Simulation summary

Task: estimate the r²SCAN result for rock-salt scandium(II) oxide.
Answer: modulus of rigidity (G) 109 GPa, Young's modulus of elasticity 276 GPa, negative ratio of transverse to axial strain 0.26, volumetric mass density 4.61 g cm⁻³, hydrostatic bulk modulus 193 GPa and universal anisotropic index 0.67

Q: What does r²SCAN give for LuAuSi (P-6m2, #187)?
A: The modulus of rigidity (G) is 70.6 GPa, the Young's modulus of elasticity is 176 GPa, the negative ratio of transverse to axial strain is 0.25, the volumetric mass density is 11.7 g cm⁻³, the hydrostatic bulk modulus is 111 GPa and the universal anisotropic index is 0.30.

Q: What does r²SCAN give for La2PdPt2 (Immm, #71)?
A: The modulus of rigidity (G) is 27.0 GPa, the Young's modulus of elasticity is 74.3 GPa, the negative ratio of transverse to axial strain is 0.37, the volumetric mass density is 11.1 g cm⁻³, the hydrostatic bulk modulus is 98.1 GPa and the universal anisotropic index is 0.32.

Q: What does r²SCAN give for thorium dodecaboride (ThB12) (Fm-3m, #225)?
A: The modulus of rigidity (G) is 220 GPa, the Young's modulus of elasticity is 502 GPa, the negative ratio of transverse to axial strain is 0.14, the volumetric mass density is 5.48 g cm⁻³, the hydrostatic bulk modulus is 235 GPa and the universal anisotropic index is 0.09.

Q: What does r²SCAN give for Sc3Pd2Zn7 (R-3m, #166)?
A: The modulus of rigidity (G) is 41.3 GPa, the Young's modulus of elasticity is 109 GPa, the negative ratio of transverse to axial strain is 0.33, the volumetric mass density is 6.85 g cm⁻³, the hydrostatic bulk modulus is 104 GPa and the universal anisotropic index is 0.17.

Q: What does r²SCAN give for Ba2SrGe2 (C2/c)?
A: The modulus of rigidity (G) is 11.8 GPa, the Young's modulus of elasticity is 30.3 GPa, the negative ratio of transverse to axial strain is 0.29, the volumetric mass density is 4.53 g cm⁻³, the hydrostatic bulk modulus is 22.3 GPa and the universal anisotropic index is 5.0.

Q: What does r²SCAN give for Ba6RhPd2Pt (R3, #146)?
A: The modulus of rigidity (G) is 9.6 GPa, the Young's modulus of elasticity is 25.7 GPa, the negative ratio of transverse to axial strain is 0.33, the volumetric mass density is 5.71 g cm⁻³, the hydrostatic bulk modulus is 25.9 GPa and the universal anisotropic index is 0.21.

Task: estimate the r²SCAN result for CuMg2V2O8 (P21/c, #14).
Answer: modulus of rigidity (G) 59.0 GPa, Young's modulus of elasticity 152 GPa, negative ratio of transverse to axial strain 0.28, volumetric mass density 3.97 g cm⁻³, hydrostatic bulk modulus 114 GPa and universal anisotropic index 0.18

Task: estimate the r²SCAN result for CaIr4Si3 (P4/mmm, #123).
Answer: modulus of rigidity (G) 89.2 GPa, Young's modulus of elasticity 230 GPa, negative ratio of transverse to axial strain 0.29, volumetric mass density 11.7 g cm⁻³, hydrostatic bulk modulus 183 GPa and universal anisotropic index 0.67

Task: estimate the r²SCAN result for rutile TaO2 (P42/mnm).
Answer: modulus of rigidity (G) 114 GPa, Young's modulus of elasticity 301 GPa, negative ratio of transverse to axial strain 0.32, volumetric mass density 10.1 g cm⁻³, hydrostatic bulk modulus 274 GPa and universal anisotropic index 1.9
In the lab, it shows a density of 10 g/cm³ (tetragonal, 298 K).

Task: estimate the r²SCAN result for Sc4Rh3Ag (P4/mmm, #123).
Answer: modulus of rigidity (G) 51.5 GPa, Young's modulus of elasticity 136 GPa, negative ratio of transverse to axial strain 0.32, volumetric mass density 7.11 g cm⁻³, hydrostatic bulk modulus 125 GPa and universal anisotropic index 0.08

Q: What does r²SCAN give for Cu4Zn5 (I4/mmm)?
A: The modulus of rigidity (G) is 32.1 GPa, the Young's modulus of elasticity is 88.9 GPa, the negative ratio of transverse to axial strain is 0.38, the volumetric mass density is 8.50 g cm⁻³, the hydrostatic bulk modulus is 128 GPa and the universal anisotropic index is 27.